Al replacing Ga, with added H, close to the interface of the a-SiO2/a-InGaZnO4 heterostructure, model no. 2, in the amorphous InGaZnO4, 6.4 Å away from interface 1 | HISS (remark: one site in one model; shallow levels aren't counted) | most stable charge state over the full EF range of the a-InGaZnO4 bandgap: 1 e
O vacancy near the amorphous Al2O3/amorphous InGaZnO4 interface, at a depth of 2.0 Å in amorphous Al2O3 from interface 2, 2-fold coordinated by Al | TASK (remark: one site in one model; shallow levels aren't counted; a lower structure may be missing) | most stable charge state over the full EF range of the a-InGaZnO4 bandgap: 2 e
V_O–La complex (2 La in place of 2 Hf adjacent to the vacancy) near the HfO2/InGaZnO4 interface (both amorphous), in the amorphous HfO2, 0.0 Å away from interface 1 | HSE06 (remark: one site in one model; shallow levels aren't counted; includes a wider rearrangement of the stack) | most stable charge state over the full EF range of the a-InGaZnO4 bandgap: 0.00 e